We ran TPSSh on a neutral arsenic vacancy (site 4 of 4) in Al2AsP (space group P3m1) (64-atom host supercell) and found that its calculated gap between filled and empty levels is 0.000 eV.
When In2N3Sc (space group Immm) is calculated with PET-OMat-S (machine-learned potential), the lowest optical phonon at the zone centre (negative if imaginary) is 125.8 cm⁻¹.
We ran LDA on the (010) surface of BeZnSe2 (space group Pmc21) (19.8 Å film) and found that its electron affinity is 3.65 eV.
We ran HSE06 on Nb substituting for Mo (site 2 of 4) in TiMo7 (space group P4/mmm) (1 in 28) and found that its substitution energy is -0.17 eV.
We ran r2SCAN+D4 on the (010) surface of MgCd2Zn2S5 (space group Cm) (3.9 Å film) and found that its ionization potential is 6.41 eV.
We ran AM05 on a two-dimensional (2D) nanosheet of NiO8Pt3 and found that its electron affinity is 6.47 eV.
When AlCGe6Si6 (space group P1) (near pair) is calculated with GFN1-xTB (tight binding), the interaction energy of the pair (negative for attraction) is -0.104 eV.
We ran v2-sregTM on the (10-10) surface plane of IrLa3Mg3Pd2 (space group P-62m) (d_slab = 13.0 Å) and found that its work function is 2.89 eV.
When Al8Ni3PtRu4 (space group I4/mmm) is calculated with r²SCAN, the volume is 12.8 Å³/atom.
We ran LDA on the (11-20) surface of Y2CS (space group P63/mmc) (5.5 Å film) (remark: doubtful: it includes the strain energy of another functional's geometry) and found that its surface energy is 1.90 J/m2.
We ran HSE06 on the (100) surface of Ta2Pd (space group Fmmm) (12.7 Å film) (remark: doubtful: it includes the strain energy of another functional's geometry) and found that its surface energy is 2.67 J/m2.
When the (101) surface plane of FeIn2S4 (space group I-42m) (d_slab = 14.8 Å) is calculated with HSE06, the magnetic moment is 0.57 μB/atom.
When a neutral Ga-on-Co antisite in Mg2Co3Ga (space group R-3m) (24-atom cell) is calculated with HISS, the density of states within about 0.4 eV of the Fermi level is 0.229 states/eV per atom, the spin polarisation near the Fermi level is -3.07 %, the net spin moment of the cell is 20.34 μB and the largest spin moment on one atom is 1.933 μB.
When antimony-site titanium (site 2 of 4) in a sheet of In2Sb4Se4Te5 (1/8 substitution) is calculated with WC, the calculated widest gap near the Fermi level is 0.486 eV and the calculated gap between filled and empty levels is 0.000 eV.
When the (100) surface plane of Ni5O8 (space group C2/m) (d_slab = 4.5 Å) is calculated with PBEsol (remark: not the ground state), the calculated band gap is 0.39 eV.
When Mo2Ta2W3 (space group R-3m) is calculated with PBEsol, the elastic constant C33 is 412.4 GPa, the elastic constant C44 is 138.5 GPa, the Poisson's ratio (Hill average) is 0.305, the longitudinal speed of sound in a polycrystal is 5.223 km/s, the transverse speed of sound in a polycrystal is 2.764 km/s and the elastic Debye temperature is 364.9 K.
We ran PBEsol+DMFT on Cu2MnNi (space group I-4m2) and found that its largest lasting moment of a d shell in the paramagnet is 3.542 μB and its largest instantaneous moment of a d shell is 3.682 μB.
When copper-site aluminum in stannite-type Cu2Se4SnZn (1/8 substitution) is calculated with optPBE-vdW (remark: doubtful: it includes the strain energy of another functional's geometry), the substitution energy is -0.71 eV.
We ran WC on the (110) surface of Rh8In (space group I4/mmm) (11.5 Å film) and found that its density of states within about 0.2 eV of the Fermi level is 1.669 states/eV per atom.
We ran LDA on the (010) surface plane of AsCaZn (space group C2/m) (d_slab = 10.5 Å) and found that its electron affinity is 3.32 eV.
When neutral gallium on the aluminum site in AlGaMg3N4 (space group Cc) (supercell size: 36 atoms, reference: pure elements) is calculated with LDA (remark: doubtful: it includes the strain energy of another functional's geometry), the formation energy is 2.01 eV.
We ran MACE-MPA-0 (machine-learned potential) on Co5Ir3Ni2 (space group P3m1) and found that its bulk modulus is 251 GPa.
When the (010) surface of Sc6GeSe2S3 (space group C2/m) (11.2 Å film) is calculated with HSEsol, the calculated band gap is 0.00 eV.
When the (11-20) surface plane of OTi12Zr6 (space group R-3m) (d_slab = 9.0 Å) is calculated with HSE06, the density of states within about 0.2 eV of the Fermi level is 0.596 states/eV per atom.